First-principles data

We ran r2SCAN on Ba6Tl5 (Immm) and found that its states at the Fermi level is 0.43 per eV per atom.

When HgLi4 (I4/m) is calculated with r2SCAN, the states at the Fermi level is 0.37 per eV per atom.

We ran r2SCAN on InIrSn2 (Cmcm) and found that its states at the Fermi level is 0.30 per eV per atom.

We ran r2SCAN on Ga4MgSn3Sr2 (P-4m2) and found that its states at the Fermi level is 0.31 per eV per atom.

We ran r2SCAN on Ca8GaPt2 (C2/m) and found that its states at the Fermi level is 0.61 per eV per atom.

We ran r2SCAN on TaCrPt6 (P4/mmm) and found that its states at the Fermi level is 0.62 per eV per atom.

We ran r2SCAN on Ca2Pd3Pt6Sr (R-3m) and found that its states at the Fermi level is 0.58 per eV per atom.

We ran r2SCAN on Hf3Al4C6 (R-3m) and found that its states at the Fermi level is 0.14 per eV per atom.